Simulation summary

formula & symmetry & system & theory & remark & ¹³C Fermi contact term a [MHz] & dipolar ¹³C hyperfine coupling constant T (A∥ = a$_{iso}$ + 2T) [MHz] \\
\hline
C & Fd-3m & Li on C's site, charge 0, spin 3/2, about C3v symmetry, nucleus: C with 4 C at 1.53 to 1.55 Å, 5.3 Å from the atom with the most spin, mean of 3 alike & r2SCAN on HSE06 geometries & in a test radical the isotropic part was over 25% off the all-electron value & 9.16 & 1.72 \\
4H-SiC & P6$_3$mc & Be–Sc complex (Be$_{\mathrm{Si}}$–Sc$_{\mathrm{Si}}$), 4H polytype, charge -2, spin 1/2, on the hexagonal site of Si and the quasi-cubic site of Si, about Cs symmetry, nucleus: C with 2 Si at 1.83 Å, 1 Be at 1.88 Å and 1 Sc at 2.11 Å, with the most spin & r2SCAN on HSE06 geometries & in a test radical the isotropic part was over 25% off the all-electron value & 113 & 56.5 \\